Computed values

1. SnC7 [P-43m]: RPA@r²SCAN ΔH_mix from the Fd-3m end members C and Sn 1300 meV atom⁻¹
2. zinc-blende tin carbide: rSCAN (remark: doubtful: it includes the strain energy of another functional's geometry) ΔH_mix from the Fd-3m end members C and Sn 698.3 meV atom⁻¹
3. Sn7C [P-43m]: DFT-HSE06 (remark: doubtful: it includes the strain energy of another functional's geometry) ΔH_mix from the Fd-3m end members C and Sn 448.0 meV atom⁻¹